First-principles data

MoSi2(110) surface step CH3CH2CH2CH(a) → CH3CH2CH2C(a) + H(a) (tetragonal phase, Mo/Si-terminated); RPBE//rev-vdW-DF2; reaction barrier measured from the adsorbed reactant 0.30 eV
activated complex in the gas-phase protolytic reaction between IrHF5 and H2 that yields IrH2F4 and HF, doublet spin state, step 1 of the 2-step pathway; ωB97X-D3(BJ); Ir-F internuclear distance for the bond broken in going from reactants to products 2.01 Å; Ir–F Mayer BO (bond cleaved in the reaction) 0.51; length of the hydrogen–hydrogen bond that breaks during the reaction 0.90 Å; Mayer BO for the H-H bond that undergoes cleavage 0.61; d(Ir–H) for the bond formed by the reaction 3.10 Å; bond order (Mayer) of the Ir–H bond formed on going from reactants to products 0.10
amorphous SiO2 surface model (OH coverage = 4.1 nm⁻²), band of the twist of CH2 bonded to C and N (mixed with the twist of CH2 bonded to two C; rock of CH2 bonded to C and N; the lower in wavenumber of 2 such; one mode per cell) at the reacting site after the step O-H* + SiMe3(NC4H8) → O-SiMe2(NC4H8)* + CH4, cell area 1.5 nm²; rev-vdW-DF2 (remark: such values missed their lab check in r2SCAN+rVV10; one small patch, and a learned potential made the glass; the product may have lower forms); ω_harm 1163 cm⁻¹
reaction AlH3(N(CH3)3)* → AlH2(N(CH3)3)* + H* on Al/Sc-terminated Al3Sc(111) precovered with 3.4 N(CH3)2 per nm², surface cell area 1.16 nm²; harmonic transition-state theory on optB88-vdW//rev-vdW-DF2 (remark: the same calculation in rev-vdW-DF2 missed its lab check on clean surfaces' barriers; the layer rearranges into a higher form than its reference, and a lower one may exist; an adsorbed state may be short-lived; may be too fast, as any rise to the separated fragments isn't counted); log10(kf/s⁻¹) at 200 °C 12.2; log10(kf/s⁻¹) at 300 °C 12.4; log10(kf/s⁻¹) at 400 °C 12.5
initially bare Ge(100), with buckled dimers (p(2×2)), then modified (added Br: 4.7 per nm²), recoil ejection of Br from the surface, kick along the outward normal to the Br atom, which has 1 Br-Ge bond to the surface and is outermost, 1.28 nm² cell at 0 K; DFT-r2SCAN (remark: Bader's method divides the host's own bonds unreliably); average Bader charge on the bonded Ge neighbours prior to recoil 0.39 e
2H-WSe2, V_W-H_i associate, 2H polytype, at the measured lattice, charge -2, Cs but nearly C2v symmetry, atom: the defect's H, with 2 W as neighbours; DFT-r2SCAN; largest eigenvalue of the on-site force-constant matrix (all other atoms held fixed) 5.66 eV/Å²; second-largest eigenvalue of the single-atom Hessian (all other atoms frozen) 5.21 eV/Å²; smallest eigenvalue of the on-site force-constant matrix with all other atoms held fixed 2.51 eV/Å²; harmonic zero-point energy difference (H minus D) 59 meV
α-quartz GeO2 [P3121], N on O's site next to N on O's site, charge -1, spin 1/2, about C1 symmetry, nucleus: Ge with 3 O at 1.74 to 1.77 Å and 1 N at 1.81 Å, 1.81 Å from the atom with the most spin; PBEsol on HSE06 geometries (remark: this charge is never the stable one; the isotropic part lacks core polarization); a_iso(⁷³Ge) 20.3 MHz; ⁷³Ge dipolar hyperfine constant T (A∥ = a_iso + 2T) 0.45 MHz
Ir [Fm-3m], Pd on Ir's site at the 1/2⟨110⟩ edge dislocation, Burgers vector 1/2⟨110⟩, line along ⟨112⟩, glide plane (111), one defect per 9.4 Å of line; DFT-PBEsol (remark: the same calculation in r2SCAN missed its lab check in other metals); defect–dislocation interaction energy, with attraction counted as positive 0.45 eV
F-43m CdTe containing 2.3×10²⁰ cm⁻³ of Na_Cd defects (1.56% of Cd sites), regular array of uncharged dopant atoms, r2SCAN+rVV10-optimized cell of the undoped host, spin-orbit effects omitted; TASK on r2SCAN geometries (remark: not checked against measurements); VBM energy of the doped crystal relative to the pristine VBM, after alignment at the host cores 0.030 eV; spectral weight PKm(k) of the valence band edge state 96 %; Na character of the VBM 0.0 %; CBM shift upon doping, with host-core alignment 0.047 eV; spectral weight retained by the conduction band edge 97 %; Na-projected weight of the conduction-band edge 0.0 %
interstitial H in amorphous Ga-Sn-Zn oxide (Ga:Sn:Zn = 1:2:4); DFT-r2SCAN (remark: a learned potential made the glass; not checked against measurements); standard deviation across sites of the energy of a hydroxyl next to two trapped electrons relative to the hydride in charge state -1 0.41 eV
reaction intermediate (Al(CH3)3 + SiHCl → Al(SiHClCH3)(CH3)2, insertion, gas phase), spin singlet, new bonds made and old ones not yet broken, off-path; ωB97X-D3(BJ); Al-C internuclear distance for the bond broken in going from reactants to products 2.26 Å; Al–C Mayer BO (bond cleaved in the reaction) 0.40; d(Al–Si) for the bond formed by the reaction 2.88 Å; bond order (Mayer) of the Al–Si bond formed on going from reactants to products 0.14; d(Si–C) for the bond formed by the reaction 2.02 Å; bond order (Mayer) of the Si–C bond formed on going from reactants to products 0.83
Al(C2H5)3Cl adsorbed on RuAl(110) exposing both Al and Ru atoms; rev-vdW-DF2 (remark: a bond is so stretched that an adsorbate may be little more than its pieces; some starts fell apart, so it may be short-lived); q_Bader(ads) -0.40 e; ΔWF on adsorption, 1.01 nm² per adsorbate -0.18 eV; highest harmonic vibrational frequency of the adsorbate 3006 cm⁻¹